Calculated properties

r2SCAN meta-GGA predicts that pentamolybdenum trisilicide in I4/mcm (W5Si3-type phase, under pure shear stress on (110) along [001]) has a length of the most stretched Mo–Si bond at 0% shear strain of 2.587 Å, a length of the most stretched Mo–Si bond at 1.4% shear strain of 2.602 Å, a length of the most stretched Mo–Si bond at 3.5% shear strain of 2.625 Å, a length of the most stretched Mo–Si bond at 7% shear strain of 2.669 Å, a length of the most stretched Mo–Si bond at 10.5% shear strain of 2.721 Å and a length of the most stretched Mo–Si bond at 14% shear strain of 2.784 Å.